crystal, system, theory, remark, result
reaction ScCp3* → Sc(cyclo[CCHCHCHCH])Cp2* + H* on Al/Sc-terminated Al3Sc(111) precovered with 6.9 CH3 per nm², simulation cell of 2.03 nm² in the surface plane, optB88-vdW//rev-vdW-DF2, "the same calculation in rev-vdW-DF2 missed its lab check on clean surfaces' barriers; the surface itself rearranges; the layer rearranges into a higher form than its reference, and a lower one may exist; it binds differently on the clean surface", "energy of the transition state less that on the clean surface, both relative to the gas 0.92 eV"
initially adsorbate-free Cu(111) slab with H added at an areal density of 13.7 nm⁻², "recoil ejection of H from the surface, outermost surface H, 3-fold coordinated to Cu, one run after a 2.76 eV kick straight out along the normal, lateral cell area 0.66 nm², 0 K", r2SCAN molecular dynamics, -, rise of the H (at 2.42 fs) 0.54 Å; rise of the H (at 5.38 fs) 1.06 Å; rise of the H (at 9.9 fs) 1.58 Å; rise of the H (at 15.62 fs) 2.01 Å